Simulation summary

Compound; Space group; experimental value; Method; Result
Hf4B2N3; P-3m1; -; r2SCAN; "ρ 12.98 g/cm3; energy above the convex hull of competing phases 37 meV per atom; cohesive energy E_c 7.40 eV atom⁻¹; DOS at E_F 0.24 per eV per atom"
NbInO4; P2/c, No. 13; -; r2SCAN+rVV10; magnetization M 0.0 Bohr magnetons per atom
PbO2H2; Fdd2, No. 43; -; r2SCAN+rVV10; calculated E_g^dir 3.95 eV
Al3Pd5MgSi; R3m, No. 160; -; r2SCAN; "ρ 7.71 g/cm3; cohesive energy E_c 4.53 eV atom⁻¹; DOS at E_F 0.298 per eV per atom"
SbOCl; C2/m, No. 12; SbOCl (P21/c): density = 4.31 g/cm³; r2SCAN+D4; "ρ 4.37 g/cm3; energy above the convex hull of competing phases 9 meV per atom"
Ta2BaO6; P4/mmm, No. 123; -; r2SCAN; "ε_∞ 4.92; min. optical phonon freq. (Γ point) 34 1/cm; maximum phonon frequency ω_max at Γ (with NAC) 997 1/cm; mean infrared-active phonon frequency 39 1/cm"
WNi2ZnO6; R3, No. 146; -; r2SCAN; calculated energy gap 2.0 eV
L21 InCu2Y; -; -; PBEsol; "maximum-to-minimum directional resistivity ratio 1.00; ρ_ph(300 K) along the most conductive axis 16.40 μΩ-cm; resistivity of a square wire of width 8 nm at 300 K 29.3 μΩ-cm; Drude transport lifetime τ_tr at T = 300 K 12.1 fs; plasma frequency (PBEsol) 4.97 eV; phonon-limited electrical resistivity at 77 K from the Ziman formula 3.20 μΩ-cm"